Within PET-OMat-S (machine-learned potential), Ag2InSnSb2 (R3m) (-2.25% uniaxial strain along [0001]) is found to have a strain energy E_s of 1.036 meV per atom and a uniaxial tensile stress (negative in compression) of -0.522 GPa.

Within GGA-PBEsol, tetragonal TiPbO3 (P4mm, no. 99) (+3% shear strain between [110] and [001]) (remark: doubtful: it relaxed to a cell whose proportions differ from the given one's by over 8%) is found to have a strain energy E_s of 1.970 meV per atom and a shear stress of 1.675 GPa.

MoCo2 (Fd-3m) was studied in DFT-LDA, where its calculated band gap E_g equals 0.00 eV.

Ti3S2Te4 (P3m1, no. 156) was studied in DFT-LDA, where its cell volume per atom equals 22.6 Å3/atom.